{"formula": "Ca3RhZn2", "sg": "Pnma", "xc": "r2SCAN", "distance between the nearest rhodium and zinc atoms [Å]": 2.52, "distance between the nearest calcium and rhodium atoms [Å]": 2.95}
{"formula": "Hf2CrRh", "sg": "P4/mmm", "xc": "r2SCAN", "distance between the nearest hafnium and chromium atoms [Å]": 2.79, "distance between the nearest hafnium and rhodium atoms [Å]": 2.81}
{"formula": "La2RhPd2", "sg": "Amm2", "xc": "r2SCAN", "distance between the nearest rhodium and palladium atoms [Å]": 2.72, "distance between the nearest lanthanum and rhodium atoms [Å]": 2.85, "distance between the nearest lanthanum and palladium atoms [Å]": 3.00}
{"formula": "cubic SrRuO3", "sg": "Pm-3m", "xc": "r2SCAN", "distance between the nearest ruthenium and oxygen atoms [Å]": 1.97, "distance between the nearest strontium and oxygen atoms [Å]": 2.78}